Simulation summary

Task: estimate the r²SCAN result for ordered Ba$_{0.5}$Ca$_{0.5}$N$_6$ [Pm, no. 6] (remark: doubtful: the cell and its end members may not have kept one structure).
Answer: formation energy referenced to the P21/m phases of BaN$_6$ and CaN$_6$ 21.23 meV/atom